Computed values

Cl on N's site beside Cl on N's site in free-standing monolayer h-BN
functional: r²SCAN+rVV10
remark: a lower bound, as the guest's own compounds aren't counted; not checked against measurements
neutral-state formation energy, B-rich, relative to Cl₂ gas for Cl: 2.32 eV
neutral-state formation energy, N-rich, relative to Cl₂ gas for Cl: 7.70 eV

H_ad–Ni_W complex, free-standing 2H-phase WS₂ single layer
functional: r²SCAN+rVV10
remark: a lower bound, as the guest's own compounds aren't counted; not checked against measurements
formation energy when neutral (W-rich, with Ni from fcc Ni and H from H2 gas): 4.01 eV
formation energy when neutral (S-rich, with Ni from fcc Ni and H from H2 gas): 1.46 eV